With revTPSS, we obtain for TaPd6Al (P4/mmm) (+2% uniaxial strain along [001]) a mean density of states in a window of roughly ±0.2 eV centred on EF of 0.130 states/eV per atom.

With DFT (PBEsol), we obtain for VIr (P4/mmm) (on the lattice of VCu) a mean density of states in a window of roughly ±0.2 eV centred on EF of 1.157 states/eV per atom, an avg. Fermi velocity vF of 4.851 10⁵ m/s, a shear modulus (VRH average) of 134.5 GPa, an aggregate Young's modulus Y (VRH) of 368.9 GPa, a C11 of 1061 GPa and a C12 of 237.5 GPa.

Calculations on hexagonal Hf6CrSn2 (No. 189) (+3.6% (10-10) biaxial strain, out-of-plane dimension fixed) with DFT (r2SCAN) yield a mean density of states in a window of roughly ±0.2 eV centred on EF of 0.755 states/eV per atom, a strain energy per atom of 34.99 meV atom⁻¹ and an average in-plane stress (tensile positive) of 7.409 GPa.

With DFT-LDA, we obtain for orthorhombic MnPd4Cu3Ni (No. 42) (P = 6 GPa) a mean density of states in a window of roughly ±0.2 eV centred on EF of 0.624 states/eV per atom, a spin polarisation near the Fermi level of -0.29 % and a largest single-site spin moment (m_max) of 3.499 μ_B.

With DFT (r2SCAN), we obtain for trigonal AgNi3Au3In3 (No. 156) a mean density of states in a window of roughly ±0.2 eV centred on EF of 0.450 states/eV per atom.

Calculations on tetragonal FeCo8 (No. 139) with DFT (r2SCAN) yield a mean density of states in a window of roughly ±0.2 eV centred on EF of 0.686 states/eV per atom, a spin polarisation near the Fermi level of -63.14 % and a largest single-site spin moment (m_max) of 2.886 μ_B.

Calculations on tetragonal LuZrBi (No. 129) with hybrid DFT (HSE06) yield a mean density of states in a window of roughly ±0.2 eV centred on EF of 0.619 states/eV per atom.

With DFT (PBEsol), we obtain for rhombohedral Pd3Pb4 (No. 166) (using the Pd3Sn4 cell parameters) a mean density of states in a window of roughly ±0.2 eV centred on EF of 0.376 states/eV per atom.

Calculations on trigonal Ni2TeSe6 (No. 162) with TM (remark: doubtful: it relaxed to a cell whose proportions differ from the given one's by over 8%) yield a mean density of states in a window of roughly ±0.2 eV centred on EF of 0.427 states/eV per atom.

With DFT (r2SCAN), we obtain for orthorhombic Au2Cu3NiGa2 (No. 38) (using the Au2Cu3NiSn2 cell parameters) a mean density of states in a window of roughly ±0.2 eV centred on EF of 0.418 states/eV per atom.

Calculations on Ti2Ag (I4/mmm) (+1.5% uniaxial strain along [100], other dimensions held) with DFT (r2SCAN) yield a mean density of states in a window of roughly ±0.2 eV centred on EF of 0.575 states/eV per atom, an avg. Fermi velocity vF of 3.733 10⁵ m/s, a strain energy per atom of 2.404 meV atom⁻¹ and an applied uniaxial stress (σ > 0 for tension) of 3.036 GPa.

Calculations on rhombohedral YPd4Cu2Si (No. 166) (+1.5% (0001) biaxial strain, out-of-plane dimension fixed) with v2-sregTM yield a mean density of states in a window of roughly ±0.2 eV centred on EF of 0.478 states/eV per atom.

With DFT (r2SCAN), we obtain for trigonal Ag2CuBi3 (No. 156) a mean density of states in a window of roughly ±0.2 eV centred on EF of 0.333 states/eV per atom.

Calculations on orthorhombic Sn4Ge3Si3 (No. 44) (-3% (001) biaxial strain) with DFT (PBEsol) yield a mean density of states in a window of roughly ±0.2 eV centred on EF of 0.118 states/eV per atom, a strain energy per atom of 15.98 meV atom⁻¹ and an average in-plane stress (tensile positive) of -3.155 GPa.

With DFT (PBEsol), we obtain for tetragonal VBSbO (No. 129) a mean density of states in a window of roughly ±0.2 eV centred on EF of 0.574 states/eV per atom, a spin polarisation near the Fermi level of 48.77 % and a largest single-site spin moment (m_max) of 2.168 μ_B.

Calculations on orthorhombic Ca2Co2SiN (No. 71) (-1% (010) biaxial strain) with DFT (r2SCAN) yield a mean density of states in a window of roughly ±0.2 eV centred on EF of 0.477 states/eV per atom, a strain energy per atom of 1.995 meV atom⁻¹ and an average in-plane stress (tensile positive) of -1.873 GPa.

With DFT (PBEsol), we obtain for tetragonal Au3AgIn3Sb2 (No. 119) (-3% (110) biaxial strain, out-of-plane dimension fixed) a mean density of states in a window of roughly ±0.2 eV centred on EF of 0.264 states/eV per atom, a strain energy per atom of 24.54 meV atom⁻¹ and an average in-plane stress (tensile positive) of -6.068 GPa.

With hybrid DFT (HSE06), we obtain for SnSbSe2 (P21/m) (-1% biaxial strain in the (001) plane) a mean density of states in a window of roughly ±0.2 eV centred on EF of 0.156 states/eV per atom.

Calculations on cubic CdY (No. 221) (using the ZnY cell parameters) with DFT (PBEsol) yield a mean density of states in a window of roughly ±0.2 eV centred on EF of 1.307 states/eV per atom, an avg. Fermi velocity vF of 2.555 10⁵ m/s, a shear modulus (VRH average) of 32.93 GPa, an aggregate Young's modulus Y (VRH) of 89.82 GPa, a C11 of 125.1 GPa and a C12 of 102.6 GPa.

With TM, we obtain for KTiTe2 (R3m) (on the lattice of KZrTe2) a mean density of states in a window of roughly ±0.2 eV centred on EF of 0.520 states/eV per atom, an avg. Fermi velocity vF of 1.372 10⁵ m/s, a spin polarisation near the Fermi level of 92.18 % and a largest single-site spin moment (m_max) of 0.851 μ_B.

With r2SCAN+rVV10, we obtain for monoclinic Ca2NiN2 (No. 12) (uniaxial strain ∥ [010]: -1%) a mean density of states in a window of roughly ±0.2 eV centred on EF of 0.261 states/eV per atom, a strain energy per atom of 0.890 meV atom⁻¹ and an applied uniaxial stress (σ > 0 for tension) of -1.925 GPa.

With DFT-LDA, we obtain for tetragonal Sc2FeGa4Sn2 (No. 139) (-0.75% (001) biaxial strain) (remark: doubtful) a mean density of states in a window of roughly ±0.2 eV centred on EF of 0.272 states/eV per atom.

With DFT-LDA, we obtain for orthorhombic NiAu4Cu3 (No. 47) a mean density of states in a window of roughly ±0.2 eV centred on EF of 0.443 states/eV per atom.

With AM05, we obtain for hexagonal Co3Ni (No. 187) a mean density of states in a window of roughly ±0.2 eV centred on EF of 0.982 states/eV per atom, an avg. Fermi velocity vF of 2.996 10⁵ m/s, a spin polarisation near the Fermi level of -67.08 % and a largest single-site spin moment (m_max) of 1.577 μ_B.

Calculations on orthorhombic RuIrCu2Al2 (No. 42) with optB88-vdW yield a mean density of states in a window of roughly ±0.2 eV centred on EF of 0.555 states/eV per atom.

Calculations on monoclinic PdNiGe2 (No. 11) (uniaxial strain ∥ [001]: -1.2%) with HISS yield a mean density of states in a window of roughly ±0.2 eV centred on EF of 0.236 states/eV per atom.

Calculations on L11 PtCu with hybrid DFT (HSE06) yield a mean density of states in a window of roughly ±0.2 eV centred on EF of 0.262 states/eV per atom and an avg. Fermi velocity vF of 11.67 10⁵ m/s.

With DFT (PBEsol), we obtain for Mn3Ir (I4/mmm) (+2.4% biaxial strain in the (001) plane, other dimensions held) a mean density of states in a window of roughly ±0.2 eV centred on EF of 1.407 states/eV per atom, a spin polarisation near the Fermi level of 7.41 %, a largest single-site spin moment (m_max) of 0.976 μ_B, a strain energy per atom of 25.82 meV atom⁻¹ and an average in-plane stress (tensile positive) of 14.40 GPa. Experiment gives unstrained Mn3Ir (L12 (AuCu3 type), Pm-3m) an ordered moment of 2.6 μB (for Mn).

Calculations on tetragonal ZrCoAs (No. 129) with DFT (r2SCAN) yield a mean density of states in a window of roughly ±0.2 eV centred on EF of 0.718 states/eV per atom.

With HSEsol, we obtain for monoclinic RuNi2Cu3 (No. 6) (+1% (010) biaxial strain) a mean density of states in a window of roughly ±0.2 eV centred on EF of 0.494 states/eV per atom.

With vdW-DF-cx, we obtain for SnTi2SSe5 (P3m1) a mean density of states in a window of roughly ±0.2 eV centred on EF of 0.224 states/eV per atom.

Calculations on BaRh3Zn2 (P6/mmm) with hybrid DFT (HSE06) (remark: doubtful: the average over energy may be far from the value at the Fermi level itself, and can even change the other way) yield a mean density of states in a window of roughly ±0.2 eV centred on EF of 0.394 states/eV per atom.